Calculated properties

At the DFT (PBE) level, NaCl-type tin(II) selenide (-2.4% (110) biaxial strain) shows a calculated density of 6.094 g/cm³, a mean nearest-neighbour (NN) spacing of 2.956 angstrom, a minimum first-shell distance around Sn of 2.956 angstrom, a maximum distance from Sn to its first-shell neighbors of 3.020 angstrom and a strain perpendicular to the (110) plane of 1.770 %. Experiment gives unstrained SnSe (Pnma) a density of 6.18 g/cm³ (theoretical (fully dense) density).
At the r2SCAN meta-GGA level, ordered In$_{0.75}$Al$_{0.25}$N (Cm, monoclinic) (-0.75% (001) biaxial strain) shows a length of lattice vector a of 12.51 angstrom, a b lattice parameter of 3.398 angstrom, a cell length c of 5.974 angstrom, a calculated density of 6.299 g/cm³, a mean nearest-neighbour (NN) spacing of 2.016 angstrom and a minimum first-shell distance around N of 1.904 angstrom.
At the DFT (PBEsol) level, BiP$_{6}$ (C2/m, monoclinic) (uniaxial strain ε = +1% along [001]) shows a mean atomic volume of 19 Å³/atom.
According to DFT-LDA, CoCu (P-6m2, hexagonal) has a density of states within about 0.2 eV of the Fermi energy of 1.195 states/eV per atom, an average electron speed at the Fermi level of 2.763 10⁵ m/s, a degree of spin polarisation around E$_{F}$ of -65.87 % and a highest spin moment of any atom of 1.435 μ_B.